DFT results

| Crystal | Symmetry | Case | Theory | Mean radial displacement of the defect's first coordination shell (positive outward) [Å] | Maximum host-atom displacement [Å] |
|---|---|---|---|---|---|
| SnSi2Ge3 | P21 | neutral Ge vacancy (next to 3 Si and 1 Sn), 24-atom cell | DFT (r2SCAN) | -0.501 | 1.983 |
| GaPt₉Mg₂ | #123 | neutral vacant platinum site (site 1 of 4), 24 atoms per supercell | DFT (r2SCAN) | -0.053 | 0.086 |
| Al₃Pt₁₂Nb | #123 | neutral vacant platinum site (site 4 of 5), 32 atoms per supercell | DFT (r2SCAN) | -0.062 | 0.174 |
| TiBaLi₂O₄ | #121 | neutral titanium antisite on the lithium site, 32 atoms per supercell | DFT (PBEsol) | -0.103 | 0.257 |
| TlLiSSe | #24 | neutral sulfur antisite on the selenium site, 32 atoms per supercell | hybrid DFT (HSE06) | -0.090 | 0.150 |
| Ti5In6 | Immm | neutral Ti vacancy (site 2 of 3), 33-atom cell | DFT (r2SCAN) | -0.118 | 0.433 |
| Ba3ScFe2O9 | P-3m1 | neutral O vacancy (next to 1 Fe), 30-atom cell | DFT (r2SCAN) | 0.223 | 0.229 |
| AgPd₁₄Nb | #123 | neutral niobium antisite on the palladium site (site 5 of 5), 32 atoms per supercell | DFT (r2SCAN) | -0.019 | 0.191 |